Relaxed structures from a DFT study of interstitial O at the Si core of the 90° Shockley partial in SiC (F-43m)

They can include metastable forms and reference structures, such as a clean host or a free molecule. Learned potentials proposed many of the starting structures, and made any amorphous part.

The defect in the dipole's cell (C288OSi288), relaxed in r2SCAN:
577
Lattice="15.0888 -15.1411 0.0158 16.9147 15.1411 -0.0209 0 0 12.3218" pbc="T T T"
Si 17.443 -12.28 0.014
C 12.049 -10.411 0.009
C 17.387 -10.394 0.009
Si 13.831 -9.775 0.009
C 8.442 -7.875 0.015
C 13.821 -7.88 0.007
Si 15.606 -7.252 0.006
C 15.646 -5.362 0.006
C 20.927 -5.387 0.007
Si 22.699 -4.792 0.023
Si 6.597 -4.686 0.005
Si 12.093 -4.712 0.004
Si 17.434 -4.734 0.005
C 22.752 -2.905 0.024
C 27.839 -2.918 0.007
C 12.204 -2.822 0.006
C 17.543 -2.845 0.002
Si 2.863 -2.195 0.008
Si 14.045 -2.195 0.007
C 2.58 -0.31 0.042
C 14.326 -0.313 0.017
Si 0.784 0.323 0.007
Si 16.116 0.324 -0.001
C 16.292 2.214 0.002
C 27.262 2.16 0.005
C 11.085 2.349 -0.001
Si 18.09 2.845 -0.004
Si 29.036 2.833 -0.007
Si 12.839 2.901 0.004
C 18.159 4.736 0.002
C 23.55 4.686 0.028
C 12.873 4.766 0.008
Si 25.35 5.337 0.003
Si 14.635 5.379 0.004
Si 19.954 5.358 0.005
C 9.339 7.236 -0.001
C 14.636 7.256 0.006
C 19.967 7.257 0.001
Si 11.103 7.848 0.021
Si 16.4 7.889 0
Si 21.756 7.893 0.005
C 11.078 9.711 0.048
C 16.358 9.775 -0.005
C 21.728 9.796 -0.007
Si 12.823 10.353 0.006
Si 18.122 10.41 -0.009
C 18.02 12.298 -0.018
Si 14.462 12.907 -0.019
Si 10.947 0.505 0.145
Si 23.545 2.759 0.065
Si 24.52 -2.327 0.169
C 25.052 -0.502 0.604
Si 8.823 0.501 1.191
C 26.583 -0.494 1.315
C 13.043 -12.933 1.546
Si 14.804 -12.292 1.549
C 14.732 -10.403 1.548
C 20.029 -10.369 1.531
Si 16.5 -9.769 1.548
C 11.129 -7.883 1.547
C 16.489 -7.883 1.546
C 21.776 -7.889 1.54
Si 12.928 -7.25 1.548
Si 18.26 -7.251 1.546
C 12.968 -5.35 1.549
C 18.293 -5.37 1.545
C 7.548 -5.289 1.544
Si 20.068 -4.758 1.547
Si 9.369 -4.658 1.511
Si 14.774 -4.728 1.548
C 20.153 -2.873 1.541
C 9.413 -2.731 1.456
Si 11.346 -2.151 1.531
Si 16.705 -2.204 1.542
C 22.175 -0.384 1.49
C 16.955 -0.318 1.531
Si 18.775 0.311 1.501
Si 30.158 0.313 1.511
C 3.257 2.231 1.529
C 13.658 2.221 1.545
C 18.97 2.2 1.53
C 8.456 2.314 1.474
Si 20.801 2.806 1.534
Si 4.983 2.902 1.515
Si 10.208 2.946 1.53
Si 15.436 2.851 1.543
C 15.5 4.738 1.544
C 20.85 4.712 1.543
C 26.241 4.671 1.538
C 10.222 4.793 1.542
Si 6.698 5.394 1.51
Si 11.992 5.38 1.547
Si 17.279 5.37 1.541
C 17.291 7.261 1.541
C 22.667 7.258 1.548
Si 13.747 7.872 1.548
Si 19.071 7.894 1.539
C 13.71 9.748 1.549
C 19.037 9.79 1.534
Si 15.457 10.395 1.536
Si 20.818 10.436 1.532
C 15.362 12.28 1.522
Si 17.099 12.931 1.521
C 16.867 14.822 1.518
Si 11.128 -9.799 1.551
Si 23.546 -7.299 1.552
Si 7.544 -7.224 1.557
C 23.541 -5.451 1.56
Si 25.289 -4.841 1.626
C 3.819 -2.808 1.551
C 14.887 -2.837 1.551
Si 21.926 -2.275 1.554
Si 26.96 -2.33 1.554
Si 5.606 -2.137 1.56
C 11.771 -0.298 1.599
C 5.338 -0.25 1.592
Si 3.473 0.346 1.557
Si 13.518 0.329 1.564
Si 26.264 2.731 1.551
Si 22.655 5.333 1.566
C 11.988 7.241 1.558
C 25.26 -2.998 1.714
C 24.384 2.109 1.655
Si 23.921 0.232 1.869
C 9.102 -0.276 2.916
Si 8.604 -2.102 3.029
C 29.261 -0.336 3.006
Si 21.348 0.268 3.019
Si 27.391 0.265 2.961
Si 7.583 2.941 3.024
C 7.581 4.795 3.047
C 15.708 -12.924 3.085
Si 17.459 -12.285 3.089
C 12.045 -10.419 3.087
C 17.391 -10.401 3.085
Si 13.828 -9.779 3.086
Si 19.147 -9.762 3.081
C 8.441 -7.877 3.095
C 13.821 -7.884 3.086
C 19.13 -7.89 3.084
Si 15.606 -7.254 3.085
Si 20.896 -7.281 3.083
Si 10.236 -7.226 3.085
C 15.647 -5.365 3.085
C 20.904 -5.422 3.087
C 10.257 -5.298 3.074
Si 22.669 -4.85 3.093
Si 12.083 -4.702 3.089
Si 17.433 -4.735 3.084
Si 6.65 -4.63 3.091
C 22.676 -3.023 3.09
C 27.841 -2.905 3.101
C 12.17 -2.804 3.099
C 17.541 -2.849 3.081
C 6.642 -2.662 3.087
Si 2.858 -2.196 3.083
Si 14.033 -2.19 3.093
Si 19.331 -2.225 3.078
C 2.613 -0.305 3.076
C 14.314 -0.308 3.113
C 19.558 -0.337 3.057
Si 0.809 0.325 3.064
Si 10.879 0.347 3.102
Si 16.12 0.324 3.087
C 11.022 2.236 3.065
C 16.296 2.213 3.079
C 21.664 2.157 3.096
C 27.236 2.165 3.063
C 5.825 2.348 3.068
Si 18.096 2.842 3.074
Si 29.023 2.822 3.058
Si 12.798 2.854 3.08
C 12.85 4.734 3.086
C 18.164 4.737 3.079
C 23.547 4.685 3.127
Si 25.351 5.333 3.085
Si 9.344 5.395 3.078
Si 14.622 5.363 3.084
Si 19.96 5.361 3.082
C 9.337 7.248 3.085
C 14.628 7.244 3.086
C 19.977 7.267 3.079
Si 11.106 7.844 3.103
Si 16.395 7.883 3.081
Si 21.771 7.91 3.083
C 11.087 9.696 3.13
C 16.355 9.771 3.076
C 21.759 9.835 3.073
Si 12.822 10.356 3.094
Si 18.119 10.408 3.072
C 18.017 12.298 3.061
Si 14.455 12.916 3.053
Si 6.015 0.498 3.21
Si 23.534 2.76 3.184
Si 24.356 -2.351 3.267
C 23.846 -0.516 3.731
Si 8.106 0.503 4.282
C 22.309 -0.504 4.405
C 26.727 -0.381 4.547
C 13.027 -12.937 4.618
Si 14.796 -12.297 4.622
C 14.727 -10.407 4.626
C 20.027 -10.366 4.631
Si 11.146 -9.777 4.628
Si 16.497 -9.771 4.624
C 11.139 -7.87 4.623
C 16.486 -7.886 4.625
C 21.778 -7.889 4.625
Si 18.257 -7.255 4.623
Si 23.546 -7.29 4.641
Si 7.543 -7.226 4.636
Si 12.934 -7.245 4.625
C 12.973 -5.35 4.623
C 18.287 -5.377 4.625
C 23.542 -5.435 4.646
C 7.547 -5.293 4.632
Si 20.062 -4.771 4.625
Si 9.364 -4.657 4.626
Si 14.777 -4.728 4.625
C 20.139 -2.897 4.622
C 3.797 -2.828 4.619
C 14.894 -2.841 4.624
C 9.401 -2.729 4.628
Si 21.908 -2.332 4.612
Si 26.954 -2.274 4.631
Si 16.707 -2.204 4.621
Si 5.567 -2.141 4.623
C 16.959 -0.319 4.618
Si 3.403 0.336 4.634
Si 13.457 0.34 4.648
Si 18.756 0.315 4.602
Si 30.134 0.31 4.562
C 3.247 2.231 4.619
C 13.648 2.222 4.622
C 18.959 2.205 4.617
C 8.442 2.313 4.561
Si 15.433 2.848 4.618
Si 20.782 2.821 4.621
Si 26.334 2.81 4.636
Si 4.976 2.907 4.619
Si 10.2 2.897 4.606
C 15.498 4.735 4.622
C 20.843 4.722 4.626
C 26.277 4.715 4.621
C 10.217 4.763 4.613
Si 22.649 5.345 4.648
Si 6.7 5.39 4.601
Si 11.985 5.367 4.629
Si 17.278 5.366 4.619
C 11.985 7.233 4.639
C 17.289 7.256 4.62
C 22.664 7.264 4.629
Si 13.745 7.865 4.628
Si 19.069 7.888 4.619
C 13.711 9.739 4.627
C 19.032 9.782 4.612
Si 15.455 10.395 4.614
Si 20.81 10.424 4.612
C 15.358 12.284 4.599
Si 17.096 12.931 4.596
C 16.861 14.823 4.568
Si 25.298 -4.83 4.684
C 25.274 -2.978 4.74
Si 11.303 -2.151 4.655
C 5.152 -0.278 4.67
C 11.6 -0.27 4.695
C 24.555 2.143 4.74
Si 24.985 0.259 4.954
C 7.814 -0.28 6.019
Si 21.519 0.259 6.049
Si 8.312 -2.135 6.106
C 19.644 -0.339 6.103
C 29.349 -0.339 6.122
Si 0.771 0.322 6.144
Si 16.119 0.324 6.147
Si 27.559 0.264 6.08
C 21.695 2.158 6.138
Si 7.596 2.914 6.119
C 7.58 4.774 6.138
C 18.013 12.294 6.141
Si 14.461 12.907 6.141
C 15.691 -12.925 6.162
Si 17.439 -12.28 6.162
C 12.049 -10.412 6.17
C 17.385 -10.394 6.164
Si 13.831 -9.775 6.168
Si 19.14 -9.741 6.159
C 8.442 -7.876 6.176
C 13.821 -7.88 6.167
C 19.133 -7.869 6.163
Si 15.606 -7.252 6.167
Si 20.906 -7.263 6.165
Si 10.241 -7.236 6.164
C 15.646 -5.362 6.167
C 20.927 -5.388 6.169
C 10.273 -5.324 6.152
Si 22.699 -4.792 6.185
Si 6.594 -4.689 6.171
Si 12.093 -4.711 6.163
Si 17.434 -4.734 6.165
C 22.752 -2.906 6.186
C 27.838 -2.919 6.167
C 6.511 -2.797 6.164
C 12.205 -2.821 6.162
C 17.543 -2.845 6.163
Si 2.853 -2.199 6.162
Si 14.046 -2.194 6.163
Si 19.342 -2.222 6.154
C 2.553 -0.314 6.153
C 14.332 -0.313 6.154
Si 6.019 0.363 6.182
C 16.293 2.213 6.158
C 27.261 2.159 6.165
C 5.869 2.258 6.15
C 11.086 2.346 6.156
Si 18.091 2.845 6.155
Si 23.545 2.759 6.225
Si 29.035 2.832 6.152
Si 12.837 2.899 6.162
C 18.159 4.735 6.161
C 23.55 4.686 6.188
C 12.872 4.764 6.168
Si 25.35 5.336 6.164
Si 9.345 5.378 6.154
Si 14.633 5.378 6.165
Si 19.954 5.357 6.165
C 9.338 7.234 6.161
C 14.635 7.255 6.167
C 19.966 7.255 6.162
Si 11.102 7.847 6.182
Si 16.398 7.887 6.16
Si 21.754 7.891 6.166
C 11.078 9.71 6.208
C 16.356 9.773 6.156
C 21.725 9.792 6.155
Si 12.822 10.352 6.166
Si 18.118 10.407 6.152
Si 24.52 -2.327 6.331
Si 10.941 0.498 6.298
C 25.053 -0.502 6.766
Si 8.869 0.475 7.378
C 26.585 -0.495 7.476
C 9.417 -2.732 7.607
C 8.47 2.29 7.643
C 13.041 -12.934 7.705
Si 14.801 -12.293 7.707
C 14.731 -10.404 7.708
C 20.018 -10.362 7.688
Si 11.128 -9.799 7.712
Si 16.499 -9.769 7.706
C 11.129 -7.882 7.708
C 16.488 -7.883 7.706
C 21.775 -7.896 7.704
Si 18.259 -7.25 7.705
Si 23.544 -7.303 7.714
Si 7.544 -7.224 7.718
Si 12.929 -7.249 7.709
C 23.54 -5.453 7.722
C 18.292 -5.369 7.706
C 7.547 -5.292 7.705
C 12.968 -5.348 7.71
Si 20.067 -4.757 7.708
Si 9.367 -4.657 7.669
Si 14.774 -4.726 7.708
C 20.152 -2.872 7.702
C 3.798 -2.822 7.712
C 14.886 -2.833 7.71
Si 21.926 -2.275 7.715
Si 26.96 -2.331 7.715
Si 16.704 -2.202 7.701
Si 5.576 -2.143 7.721
Si 11.355 -2.137 7.688
C 22.174 -0.383 7.651
C 5.17 -0.267 7.701
C 11.836 -0.293 7.723
C 16.953 -0.316 7.687
Si 3.379 0.338 7.673
Si 13.556 0.335 7.706
Si 18.774 0.312 7.66
Si 30.157 0.312 7.669
C 3.23 2.232 7.682
C 13.672 2.226 7.701
C 18.97 2.201 7.689
Si 26.265 2.731 7.712
Si 20.801 2.806 7.694
Si 4.955 2.916 7.665
Si 10.217 2.936 7.693
Si 15.444 2.855 7.701
C 15.504 4.74 7.704
C 20.85 4.712 7.703
C 26.242 4.671 7.699
C 10.223 4.786 7.704
Si 22.656 5.333 7.727
Si 6.694 5.385 7.676
Si 11.992 5.378 7.708
Si 17.281 5.37 7.702
C 11.987 7.24 7.719
C 17.29 7.26 7.701
C 22.667 7.257 7.709
Si 13.746 7.871 7.709
Si 19.069 7.891 7.7
C 13.708 9.747 7.709
C 19.031 9.784 7.695
Si 15.456 10.394 7.696
Si 20.809 10.427 7.694
C 15.359 12.279 7.683
Si 17.095 12.93 7.68
C 16.867 14.822 7.672
Si 25.288 -4.843 7.786
C 24.384 2.109 7.817
C 25.26 -2.999 7.875
Si 23.921 0.232 8.03
C 9.351 -0.326 9.098
Si 27.393 0.265 9.123
C 15.697 -12.924 9.247
Si 17.444 -12.283 9.249
C 12.046 -10.419 9.249
C 17.386 -10.4 9.247
Si 13.829 -9.779 9.247
Si 19.141 -9.758 9.242
C 13.821 -7.884 9.247
C 19.128 -7.888 9.245
Si 15.606 -7.254 9.246
Si 20.894 -7.281 9.244
Si 10.236 -7.225 9.245
C 15.646 -5.364 9.246
C 20.903 -5.423 9.247
C 10.258 -5.297 9.233
Si 12.082 -4.697 9.248
Si 17.433 -4.734 9.245
Si 6.645 -4.627 9.248
C 17.54 -2.847 9.243
C 6.639 -2.667 9.24
Si 2.848 -2.198 9.245
Si 19.33 -2.224 9.239
Si 8.645 -2.091 9.191
C 2.586 -0.302 9.243
C 19.555 -0.335 9.218
C 29.266 -0.336 9.17
Si 0.792 0.324 9.229
Si 16.127 0.327 9.248
Si 21.346 0.268 9.18
C 11.057 2.243 9.226
C 16.301 2.215 9.24
C 27.237 2.165 9.225
C 5.773 2.354 9.223
Si 18.098 2.843 9.235
Si 29.024 2.822 9.22
Si 7.571 2.891 9.179
Si 12.82 2.864 9.239
C 12.859 4.741 9.246
C 18.165 4.737 9.24
C 7.571 4.761 9.212
Si 25.351 5.333 9.246
Si 9.337 5.381 9.237
Si 14.627 5.367 9.244
Si 19.96 5.361 9.243
C 9.333 7.238 9.245
C 14.63 7.247 9.247
C 19.976 7.266 9.24
Si 16.396 7.884 9.241
Si 21.77 7.909 9.244
C 16.354 9.77 9.237
C 21.756 9.83 9.233
Si 18.116 10.406 9.233
C 18.01 12.296 9.223
Si 14.456 12.916 9.215
C 8.441 -7.878 9.256
Si 22.668 -4.851 9.254
C 22.676 -3.024 9.251
C 27.841 -2.906 9.263
C 12.173 -2.797 9.259
Si 14.036 -2.184 9.253
C 14.327 -0.302 9.275
Si 11.017 0.35 9.25
Si 5.675 0.517 9.274
C 21.663 2.158 9.257
Si 23.534 2.76 9.346
C 23.547 4.685 9.289
Si 11.103 7.839 9.264
C 11.085 9.693 9.291
Si 12.821 10.355 9.255
Si 24.356 -2.351 9.428
O 7.188 0.13 9.43
C 23.845 -0.516 9.892
Si 8.37 0.466 10.492
C 22.308 -0.504 10.566
C 26.728 -0.381 10.708
Si 30.137 0.31 10.73
C 8.464 2.295 10.721
C 16.868 14.825 10.745
C 13.027 -12.937 10.782
Si 14.796 -12.298 10.788
C 14.728 -10.407 10.789
C 20.019 -10.36 10.794
Si 11.146 -9.777 10.79
Si 16.497 -9.772 10.788
C 11.139 -7.869 10.784
C 16.485 -7.886 10.787
C 21.777 -7.891 10.783
Si 18.256 -7.255 10.785
Si 23.545 -7.292 10.8
Si 7.543 -7.224 10.796
Si 12.934 -7.244 10.786
C 18.287 -5.376 10.786
C 23.542 -5.436 10.807
C 7.547 -5.293 10.79
C 12.973 -5.348 10.784
Si 20.061 -4.771 10.785
Si 25.297 -4.831 10.845
Si 9.366 -4.662 10.788
Si 14.777 -4.727 10.786
C 20.138 -2.896 10.783
C 3.796 -2.828 10.779
C 14.892 -2.838 10.787
C 9.414 -2.738 10.796
Si 21.908 -2.332 10.773
Si 26.954 -2.274 10.793
Si 16.706 -2.202 10.784
Si 5.565 -2.135 10.771
Si 11.314 -2.143 10.816
C 5.101 -0.269 10.842
C 16.955 -0.317 10.786
Si 3.358 0.338 10.825
Si 13.485 0.344 10.824
Si 18.754 0.316 10.766
C 3.23 2.234 10.784
C 13.659 2.227 10.788
C 18.958 2.206 10.779
Si 20.781 2.821 10.783
Si 26.335 2.81 10.797
Si 4.957 2.919 10.785
Si 10.219 2.903 10.759
Si 15.44 2.851 10.782
C 15.501 4.738 10.784
C 20.843 4.723 10.788
C 26.277 4.715 10.782
C 10.222 4.764 10.772
Si 22.649 5.345 10.809
Si 6.696 5.387 10.757
Si 11.99 5.37 10.788
Si 17.281 5.367 10.781
C 11.986 7.234 10.8
C 17.29 7.258 10.781
C 22.664 7.264 10.79
Si 13.747 7.866 10.788
Si 19.069 7.889 10.78
C 13.711 9.74 10.789
C 19.031 9.782 10.772
Si 15.456 10.396 10.776
Si 20.809 10.425 10.77
C 15.359 12.285 10.762
Si 17.097 12.932 10.761
C 25.274 -2.979 10.901
C 11.654 -0.263 10.879
C 24.556 2.143 10.901
Si 24.985 0.259 11.114
C 7.845 -0.283 12.14
Si 21.519 0.259 12.21
Si 27.559 0.264 12.242
C 15.695 -12.924 12.332
Si 19.142 -9.741 12.327
C 19.134 -7.87 12.327
Si 20.906 -7.261 12.324
Si 10.241 -7.237 12.326
C 10.274 -5.326 12.315
C 6.519 -2.791 12.319
Si 19.342 -2.222 12.315
Si 8.324 -2.143 12.263
C 19.644 -0.339 12.265
C 29.349 -0.339 12.286
Si 6.049 0.374 12.308
C 21.695 2.158 12.299
C 5.875 2.264 12.297
Si 7.598 2.923 12.268
C 7.582 4.78 12.291
Si 9.347 5.382 12.311
